At the DFT (r2SCAN) level, LaRh2Cu2B [Cmm2] shows an occupation n_5d per La atom of 2.2, a La 5d-band center vs. EF (occupied states) of -2.86 eV, an occupation n_4f per La atom of 0.2, a La 4f-band center vs. EF (occupied states) of -2.20 eV, an occupation n_4d per Rh atom of 8.3 and a Rh 4d-band center vs. EF (occupied states) of -2.82 eV. According to r2SCAN+U, KCdNpCl6 [P-31c] has an occupation n_3p per K atom of 6.0, an occupied K 3p band center relative to the valence band maximum of -13.00 eV, an occupation n_4d per Cd atom of 10, an occupied Cd 4d band center relative to the valence band maximum of -8.13 eV, an occupation n_6d per Np atom of 1.6 and an occupation n_5f per Np atom of 4.2. At the DFT (r2SCAN) level, CuGeSiP3 [Cm] shows an occupation n_3p per P atom of 3.8 and a P 3p-band center vs. EF (occupied states) of -4.74 eV. At the DFT (r2SCAN) level, PuGa6 [P4/nbm] shows an occupation n_6d per Pu atom of 2.4, a Pu 6d-band center vs. EF (occupied states) of -3.20 eV, an occupation n_5f per Pu atom of 5.5, a Pu 5f-band center vs. EF (occupied states) of -0.69 eV, an occupation n_4s per Ga atom of 1.0 and a Ga 4s-band center vs. EF (occupied states) of -6.44 eV. According to DFT (r2SCAN), SrZn3Al2 [Cmcm] has an occupation n_3d per Zn atom of 10, a Zn 3d-band center vs. EF (occupied states) of -8.00 eV, an occupation n_3p per Al atom of 3.2 and an Al 3p-band center vs. EF (occupied states) of -3.60 eV. At the r2SCAN+rVV10 level, Cs2Au3Sb4 [Fmmm] shows an occupation n_5p per Sb atom of 3.7 and a Sb 5p-band center vs. EF (occupied states) of -2.59 eV. According to DFT (r2SCAN), TiMn3Pd12 [P4/mmm] has an occupation n_3d per Ti atom of 2.6, a Ti 3d-band center vs. EF (occupied states) of -2.56 eV, an occupation n_3d per Mn atom of 5.4, a Mn 3d-band center vs. EF (occupied states) of -2.91 eV, an occupation n_4d per Pd atom of 9.3 and a Pd 4d-band center vs. EF (occupied states) of -2.79 eV. According to DFT (r2SCAN), K2TlNpO5 [Immm] has an occupation n_3p per K atom of 6.0, an occupied K 3p band center relative to the valence band maximum of -12.27 eV, an occupation n_6s per Tl atom of 1.8, an occupied Tl 6s band center relative to the valence band maximum of -3.60 eV, an occupation n_6p per Tl atom of 0.4 and an occupied Tl 6p band center relative to the valence band maximum of -2.57 eV. At the r2SCAN+U level, MnGa2O4 [I-4] shows an occupation n_2p per O atom of 5.0 and an occupied O 2p band center relative to the valence band maximum of -3.12 eV. At the r2SCAN+U level, Ca2FeO4 [Pbam] shows an occupation n_3d per Fe atom of 5.6, a Fe 3d-band center vs. EF (occupied states) of -5.96 eV, an occupation n_2p per O atom of 5.2 and an O 2p-band center vs. EF (occupied states) of -2.57 eV. At the DFT (r2SCAN) level, PtSiAs [Pbca] shows an occupation n_4p per As atom of 3.5 and an occupied As 4p band center relative to the valence band maximum of -3.53 eV. At the DFT (r2SCAN) level, Sc10Sb3Te3 [P-62m] shows an occupation n_3d per Sc atom of 2.1, a Sc 3d-band center vs. EF (occupied states) of -1.73 eV, an occupation n_5s per Sb atom of 1.5, a Sb 5s-band center vs. EF (occupied states) of -10.34 eV, an occupation n_5p per Sb atom of 4.0 and a Sb 5p-band center vs. EF (occupied states) of -3.51 eV. According to DFT (r2SCAN), Ba6Y2Ti4O17 [P6_3/mmc] has an occupation n_2p per O atom of 5.1 and an occupied O 2p band center relative to the valence band maximum of -2.01 eV. According to DFT (r2SCAN), FeNb3S6 [P6322] has an occupation n_3d per Fe atom of 6.4, a Fe 3d-band center vs. EF (occupied states) of -3.18 eV, an occupation n_4d per Nb atom of 4.1, an occupation n_3p per S atom of 4.5 and a S 3p-band center vs. EF (occupied states) of -3.87 eV. At the DFT (r2SCAN) level, Sc2CrMn3 [C2] shows an occupation n_3d per Sc atom of 1.9, a Sc 3d-band center vs. EF (occupied states) of -1.35 eV, an occupation n_3d per Cr atom of 5.0, a Cr 3d-band center vs. EF (occupied states) of -2.12 eV, an occupation n_3d per Mn atom of 5.6 and a Mn 3d-band center vs. EF (occupied states) of -3.05 eV. According to DFT (r2SCAN), Cu2InF8 [C2/m] has an occupation n_3d per Cu atom of 8.9, a Cu 3d-band center vs. EF (occupied states) of -3.16 eV, an occupation n_5s per In atom of 0.4, an In 5s-band center vs. EF (occupied states) of -6.04 eV, an occupation n_5p per In atom of 0.5 and an In 5p-band center vs. EF (occupied states) of -4.22 eV.